DFT-HSE06 run on LaUO4 [I4_1/amd] finished: calculated least direct gap = 2.72 eV
DFT-r2SCAN run on Sr4Zr3Ti3O16 [I-4m2] finished: calculated least direct gap = 2.58 eV
DFT-HSE06 run on RbLiO2 [P2_1/m] finished: calculated least direct gap = 4.39 eV, calculated band gap with spin-orbit coupling = 4.36 eV
DFT-HSE06 run on Y2Ru2O7 (yttrium ruthenate) [Fd-3m] finished: calculated least direct gap = 1.79 eV
HSEsol run on Ag8In8SbTe7S7I [P1] finished: calculated least direct gap = 0.69 eV, density = 5.69 g/cm³, energy above competing phases = 60 meV/atom
DFT-HSE06 run on Zn3Si5N8 [P1] finished: calculated least direct gap = 2.70 eV
DFT-HSE06 run on Cs2SnF4 [Pmmn] finished: calculated least direct gap = 4.86 eV, calculated band gap with spin-orbit coupling = 4.68 eV
DFT-HSE06 run on kotoite-type manganese orthoborate finished: calculated least direct gap = 4.27 eV, density = 4.09 g/cm³, energy above competing phases = -6 meV/atom; vs expt.: density 3.98 g/cm³ (jimboite, measured specific gravity)
DFT-HSE06 run on LuCuMg3S5 [Cmcm] finished: calculated least direct gap = 2.99 eV
DFT-PBEsol run on YNb3O6 [Cm] finished: calculated least direct gap = 1.52 eV, calculated band gap with spin-orbit coupling = 1.42 eV
DFT-HSE06 run on C3S2 (carbon subsulfide) [Cmce] finished: calculated least direct gap = 2.56 eV
DFT-HSE06 run on Li4NiSn4O12 [P2_1] finished: calculated least direct gap = 2.42 eV